Calculated properties

With r2SCAN meta-GGA, we obtain for La at the Ba position in intermetallic BaPt2Ga2 [I4/mmm] (1 in 5) a substitutional energy of -0.78 eV.

Calculations on a neutral Ta-on-Mo antisite in Ta2MoN3 [P-62m] (36-atom cell) with LAK (remark: doubtful: the cells may differ in a second way, such as a distortion that only some of them made, so their differences needn't come from the stated change) yield a mean density of states in a window of roughly ±0.4 eV centred on EF of 0.269 states/eV per atom.

Calculations on the (101) surface of VWSi4 [P4/mmm] (8.8 Å film) with r2SCAN meta-GGA yield a specific surface energy of 2.36 J m⁻².

With AM05, we obtain for MgCuAgTiS4 [I-4] an electron effective mass m* of 0.93 m_0.

With PET-MAD-S 1.6 (machine-learned potential), we obtain for Ag8Sc2CaSr3Ge6 [Fmm2] a compression modulus of 64 GPa.

Calculations on Pb at the Nb position in intermetallic HfNb2Mo [P4/mmm] (1 in 16) with GGA-PBEsol yield a mean density of states in a window of roughly ±0.4 eV centred on EF of 1.093 states/eV per atom.

Calculations on a (100)-oriented surface of LaPdGa2Si (lanthanum palladium gallium silicide) [Imm2] (4.2 Å film) with r²SCAN+SOC yield a work function φ of 3.90 eV.

With HSE06 hybrid DFT, we obtain for intermetallic Pd6NiAl2 [Fmmm] a mean density of states in a window of roughly ±0.2 eV centred on EF of 0.386 states/eV per atom.